ZrSe3, sheet, +4.8% biaxial strain in its plane; LDA; energy relative to the unstrained structure 36.09 meV per atom; mean in-plane stress (σ_xx + σ_yy)/2 (negative in compression) 4.680 N/m
Mg₆Si₂NF (Fm3̄m, #225), +1.6% biaxial strain parallel to (111); TPSS; energy relative to the unstrained structure 3.453 meV per atom; ⟨σ_∥⟩ (tension positive) 2.225 GPa
Nb (Im-3m), -0.8% biaxial strain in the (110) plane; GFN1-xTB (tight binding); energy relative to the unstrained structure 0.676 meV per atom; ⟨σ_∥⟩ (tension positive) -1.289 GPa
ordered In₀.₇₅Ga₀.₂₅P₀.₇₅Sb₀.₂₅ (Cm, #8), -1.5% axial strain in the [010] direction; PBEsol; energy relative to the unstrained structure 1.569 meV per atom; uniaxial normal stress (compression negative) -1.225 GPa
FeMg6Ge2 (P-62m), -4.5% biaxial strain in the (11-20) plane, other dimensions held; r2SCAN (remark: doubtful: the cells may be in different spin or electronic states, so their differences needn't come from the stated change); energy relative to the unstrained structure 36.91 meV per atom
ordered In₀.₆₂₅Al₀.₃₇₅P₀.₅Sb₀.₅ (R3m, #160), ε_biax = +1.6% in the (0001) plane, all other strains zero; PBEsol; energy relative to the unstrained structure 5.758 meV per atom; ⟨σ_∥⟩ (tension positive) 2.003 GPa
BC8 Si, +2.4% axial strain in the [001] direction; HSE06; energy relative to the unstrained structure 5.752 meV per atom; uniaxial normal stress (compression negative) 4.338 GPa
MnAl (Pm3̄m, #221), -1.5% axial strain in the [111] direction; CHGNet 0.3.0 (machine-learned potential); energy relative to the unstrained structure 1.017 meV per atom; uniaxial normal stress (compression negative) -1.838 GPa
HgO (P3221), -1.5% biaxial strain in the (10-10) plane; r2SCAN+D3(BJ); energy relative to the unstrained structure 1.986 meV per atom; ⟨σ_∥⟩ (tension positive) -1.136 GPa
InGa₂TeSe₂ (P3m1, #156), +1% biaxial strain parallel to (0001); r2SCAN+D3(BJ); energy relative to the unstrained structure 1.528 meV per atom; ⟨σ_∥⟩ (tension positive) 0.922 GPa
BaNb₂O₆ (Pmma, #51), +1.6% biaxial strain parallel to (010); PBEsol; energy relative to the unstrained structure 6.096 meV per atom; ⟨σ_∥⟩ (tension positive) 4.665 GPa
Ag2CuIn2 (C2/m), +1.5% biaxial strain in the (010) plane; PET-MAD-S 1.6 (machine-learned potential); energy relative to the unstrained structure 2.075 meV per atom; ⟨σ_∥⟩ (tension positive) 1.177 GPa
PbTi₃O₇ (P2₁/m, #11), -3% axial strain in the [010] direction; r2SCAN; energy relative to the unstrained structure 8.127 meV per atom; uniaxial normal stress (compression negative) -6.928 GPa
β-SnSe, -3% biaxial strain parallel to (001); rVV10; energy relative to the unstrained structure 9.913 meV per atom; ⟨σ_∥⟩ (tension positive) -1.959 GPa
B20 PtAl (P213), -2.4% uniaxial strain along [001], other dimensions held; MEAM (force field); energy relative to the unstrained structure 10.35 meV per atom; uniaxial normal stress (compression negative) -9.971 GPa
ZnMn₂TiO₆ (R3, #146), ε_biax = +1.5% in the (0001) plane, all other strains zero; PET-OMat-S (machine-learned potential); energy relative to the unstrained structure 5.477 meV per atom; ⟨σ_∥⟩ (tension positive) 5.185 GPa